wurtzite copper(I) iodide (No. 186), conduction electrons
functional: r2SCAN with spin–orbit coupling
thermoelectric power (TEP) at 900 K with doping of 1e+18 per cubic centimetre: -424 μV K⁻¹
thermoelectric power (TEP) at 900 K with doping of 1e+19 per cubic centimetre: -233 μV K⁻¹
thermoelectric power (TEP) at 900 K with doping of 1e+20 per cubic centimetre: -88 μV K⁻¹